First-principles data

Calculations on cubic GaMn2Cr (Fm-3m) with PET-OMat-S (machine-learned potential) (remark: without LO-TO splitting) yield a highest zone-center phonon frequency of 270 cm⁻¹.

With r2SCAN meta-GGA, we obtain for Mg2ZnO3 (Immm) a static dielectric constant of 13.3.

With WC, we obtain for tetragonal ordered In0.4Al0.6P (I-4m2) (2 GPa) a calculated band gap of 1.22 eV.

With PET-OMAD-S+D3(BJ) (machine-learned potential), we obtain for orthorhombic Al2Ga3InAs6 (Pmm2) a mean lattice thermal conductivity at 300 K of 13.68 W/(m K) and a mean lattice thermal conductivity at 300 K with a single isotope of each element of 13.77 W/(m K).

With r2SCAN+rVV10, we obtain for trigonal GeTe2 (P-3m1) a density of 6.684 g/cm³, a mean distance to the nearest neighbour of 2.892 Å, a lattice constant a of 4.122 Å, a lattice constant c of 5.535 Å and a mean distance from the Ge site to its 6 nearest neighbours of 2.892 Å.

With HSE06+D3(BJ), we obtain for rhombohedral GeBiTe3 (R-3) (uniaxial strain ∥ [1-100]: +4.5%, transverse dimensions constant) a lowest optical phonon at the zone centre (negative if imaginary) of 31.48 cm⁻¹.

With r2SCAN+rVV10, we obtain for tetragonal AuPdPtHf (I-4m2) (lattice parameters set to HfPtPdCu values) a density of states within about 0.2 eV of the Fermi level of 0.259 states/eV per atom and a mean Fermi velocity of 7.234 10⁵ m/s.

Calculations on L12 Pd3Cr (shear strain of +4.5% between the [110] and [001] directions) with SevenNet-0 (machine-learned potential) (remark: not the ground state) yield an energy relative to the unstrained cell of 7.475 meV/atom and a shear stress of 3.509 GPa.